crystal & system & theory & remark & mean Be ECoN & mean Be bond distance [Å] & average Bader charge of Be [e] & smallest separation between beryllium and a vacant oxygen site [Å] & average change in bond vectors far from the dopants [Å] \\
\hline
Pca2_1 HfO$_{2}$ (001) slab in vacuum (6 cation layers) & P ∥ c, 1×2 supercell of area 52 Å², 2 OH⁻/H⁺ adsorbate pairs on the +/− polar faces, 1 Be on Hf sites plus 1 V_O, dopants in the first cation layer at the − face & r2SCAN+rVV10 & not checked against measurements; includes a lasting rearrangement of the host & 2.9 & 1.538 & 1.72 & 2.23 & 0.01 \\